Simulation summary

Crystal, Symmetry, Theory, Result, experiment
barium zinc oxide (BaZnO₂), No. 152, HSE06, computed lowest direct bandgap 3.96 eV; computed band gap in the presence of spin-orbit coupling 3.94 eV, -
Li₂InO₂F, No. 59, HSE06, computed lowest direct bandgap 4.31 eV, -
Ba₅Mn₅O₁₄, No. 40, HSE06, computed lowest direct bandgap 2.96 eV, -
Rb₂ZrTe₃, No. 14, HSE06, computed lowest direct bandgap 0.81 eV, -
GdCuO2, R-3m, HSE06, computed lowest direct bandgap 3.99 eV, -
Rb₂Na₂CeO₄, No. 12, HSE06, computed lowest direct bandgap 3.64 eV; mass density 4.15 g/cm^3; formation energy with respect to competing phases -1 meV/atom, -
Na₂AlBO₄, No. 82, HSE06, computed lowest direct bandgap 6.69 eV, -
2H-copper(I) aluminate, -, HSE06, computed lowest direct bandgap 3.94 eV, -
andalusite (Al₂SiO₅), -, HSE06, computed lowest direct bandgap 6.83 eV, "band gap 9.2 eV (andalusite, 300 K, normal-incidence specular reflectance)"
rhombohedral barium carbodiimide, -, HSE06, computed lowest direct bandgap 3.28 eV, -
Li₂MnH₄, No. 65, r2SCANh, computed lowest direct bandgap 2.02 eV; mass density 1.76 g/cm^3; formation energy with respect to competing phases 0 meV/atom, -
Ca₂H₃Cl, No. 164, HSE06, computed lowest direct bandgap 2.71 eV, -
NaCl-type barium polonide, -, HSE06, computed lowest direct bandgap 2.54 eV, -
Na₄CuO₃, No. 9, r2SCAN+U, computed lowest direct bandgap 1.56 eV, -
In₂Se₂S, No. 109, HSE06, computed lowest direct bandgap 2.33 eV, -
Li₂Ca₂P₆O₁₈·8H₂O, No. 2, HSE06, computed lowest direct bandgap 7.49 eV, -
tetragonal zircon BiVO4, I41/amd, HSE06, computed lowest direct bandgap 3.74 eV, -
Mg₂NbN₃, No. 15, HSE06, computed lowest direct bandgap 2.52 eV; computed band gap in the presence of spin-orbit coupling 1.93 eV, -
LaAsTe₃, No. 33, HSE06, computed lowest direct bandgap 1.28 eV, -
Pb₃GeO₅, No. 4, HSEsol, computed lowest direct bandgap 3.40 eV; mass density 8.51 g/cm^3, -
CsSc₂Cl₇, No. 11, HSE06, computed lowest direct bandgap 4.81 eV, -
CdGa₂SiAs₄, No. 121, HSE06, computed lowest direct bandgap 1.17 eV, -
AgInTeSe, No. 9, HSE06, computed lowest direct bandgap 0.92 eV; computed band gap in the presence of spin-orbit coupling 0.78 eV, -
calcium pyrotantalate (Ca₂Ta₂O₇), No. 63, HSE06, computed lowest direct bandgap 4.43 eV; computed band gap in the presence of spin-orbit coupling 4.41 eV, -
CdInSbTe, No. 160, HSE06, computed lowest direct bandgap 0.82 eV, -
chervetite (lead(II) pyrovanadate), -, r2SCAN+U+rVV10, computed lowest direct bandgap 3.16 eV, -
Mg₂Sn₂AsP₃, No. 5, HSE06, computed lowest direct bandgap 1.87 eV, -
MgCd2ZnTe4, I-4, HSE06+D3, computed lowest direct bandgap 2.28 eV; computed band gap in the presence of spin-orbit coupling 1.98 eV; mass density 5.43 g/cm^3; formation energy with respect to competing phases 22 meV/atom, -
lithium potassium sulphate (KLiSO₄), No. 159, HSE06, computed lowest direct bandgap 7.35 eV, -
Sr₃Y₄O₉, No. 155, HSE06, computed lowest direct bandgap 4.98 eV, -
MgVO3, Cmcm, HSE06, computed lowest direct bandgap 4.25 eV; mass density 2.96 g/cm^3; formation energy with respect to competing phases -47 meV/atom, -
Ga₄SnO₈, No. 12, HSE06, computed lowest direct bandgap 4.09 eV, -